Task: estimate the r2SCAN+SOC result for the neutral Zn vacancy in GaInSrZn₂ (I4mm) (25 atoms per supercell).
Answer: DOS within ~0.4 eV of E_F 0.386 states/eV per atom

Task: estimate the PBEsol result for CoSc₂Si₂ (P4/mbm).
Answer: softest optical mode frequency at q = 0 (negative if unstable) 25.99 cm-1

Q: What does r2SCAN give for the (11-20) surface of RhCoCu2Al6 (P3m1) (8.1 Å film)?
A: The E_surf is 1.63 J/m^2.

Q: What does PET-OMat-S (machine-learned potential) give for a Ni dopant on a vanadium site in A15 trivanadium silicide (Pm-3n) (substituted fraction x = 1/24)?
A: The energy of substitution is 0.23 eV.

Task: estimate the GAM result for the neutral Mg vacancy in MgPd₄ScSn₂ (R-3m) (32 atoms per supercell).
Answer: DOS within ~0.4 eV of E_F 0.476 states/eV per atom

Q: What does r2SCAN+SOC give for an Ag dopant on a Nb site (7-fold site) in Nb₅Se₄ (I4/m) (substituted fraction x = 1/15)?
A: The DOS within ~0.4 eV of E_F is 0.456 states/eV per atom.

Task: estimate the LDA result for a Sb dopant on a Pb site in CdPbRb₂ (Cmcm) (substituted fraction x = 1/8).
Answer: computed energy separation between the highest filled and lowest empty states 0.000 eV

Q: What does PBEsol give for a Co dopant on a Ru site in AgO₄Ru (C2/c) (substituted fraction x = 1/4)?
A: The DOS within ~0.4 eV of E_F is 0.444 states/eV per atom.

Q: What does r2SCAN+SOC give for the neutral Nb vacancy in C₅NbSi₃W (P3m1) (40-atom supercell, referenced to the pure elements)?
A: The E_f is 3.58 eV.

Q: What does PBEsol give for MoSi₄W₃Zr₄ (C2/m)?
A: The formation enthalpy is -0.64 eV atom⁻¹.

Q: What does PBEsol give for the neutral Si vacancy in BFe₆Si₂ (P31m) (27-atom supercell, referenced to the pure elements)?
A: The E_f is 2.86 eV.

Q: What does r2SCAN+D3(BJ) give for Si substituting for Al (next to 1 Cl) in Al2Te2ClI (Cm) (1 in 12)?
A: The unit-cell edge length a is 15.79 Å, the b is 4.144 Å, the unit cell dimension c is 6.411 Å, the average distance from the dopant atom to the nearest neighboring atom is 2.069 Å and the lattice volume change on a per-atom basis is 0.699 %.

Task: estimate the LDA result for Sn substituting for Pb in K2PbSeTe (P-1) (1 in 6) (remark: doubtful: it includes the strain energy of another functional's geometry).
Answer: energy of substitution -0.14 eV

Task: estimate the PBEsol result for AsHf₄PSb₂ (P-3m1) (remark: doubtful).
Answer: DOS within ~0.4 eV of E_F 0.247 states/eV per atom

Q: What does PBEsol give for a neutral In-on-Sb antisite in CoInNiSb (Pmma) (32-atom supercell, referenced to the pure elements)?
A: The E_f is 0.68 eV.

Q: What does r2SCAN+rVV10 give for the neutral Mn vacancy in Mn₄VZr (F-43m) (24-atom supercell, referenced to the pure elements) (remark: doubtful)?
A: The E_f is 2.17 eV.

Task: estimate the r2SCAN+D3(BJ) result for a neutral In-on-Al antisite in AlIn₂P₃ (C222₁) (24-atom supercell, referenced to the pure elements) (remark: doubtful: it includes the strain energy of another functional's geometry).
Answer: E_f 0.76 eV

Q: What does PBEsol give for the (100) surface of ScHfTaO6 (P42nm) (7.2 Å film)?
A: The E_vac − E_CBM is 4.31 eV.

Task: estimate the r2SCAN result for the (101) facet of In₈Zn (I4/mmm) (8.2 Å thick).
Answer: work function Φ 3.97 eV

Task: estimate the PBEsol result for the (001) facet of Ag₄Cu₃ (C2/m) (15.1 Å thick).
Answer: work function Φ 4.34 eV

Q: What does HSE06 give for a neutral C interstitial in AlMo₆Ti (C2/m) (24-atom supercell, referenced to the pure elements) (remark: doubtful: it includes the strain energy of another functional's geometry)?
A: The E_f is 0.06 eV.

Task: estimate the HSE06 result for half-Heusler HfIrAs (F-43m).
Answer: computed E_g 0.28 eV

Task: estimate the optB88-vdW result for InSnTa₆ (Pm-3).
Answer: average volume per atom 18.8 Å3/atom

Task: estimate the PBEsol result for GaSi₂Y₂ (Immm).
Answer: formation enthalpy -0.79 eV atom⁻¹